Calculated properties

formula & symmetry & theory & result \\
\hline
BiLi2RbI6 & R-3 & DFT-HSE06 & calculated least direct gap 3.82 eV; calculated band gap with spin-orbit coupling 2.55 eV; calculated least direct gap with spin-orbit coupling 2.64 eV \\
La$_2$ZnMoO$_6$ & P$\bar{1}$ & DFT-HSE06 & calculated least direct gap 1.93 eV \\